Calculated properties

compound, space group, method, result
tin diselenide (SnSe2), R-3m, r2SCAN+rVV10, mean force-constant self-term for Sn 147 N/m; mean force-constant self-term for Se 104 N/m
MgCdSe2, P3m1, r2SCAN and r2SCAN+rVV10, ε(0) 8.0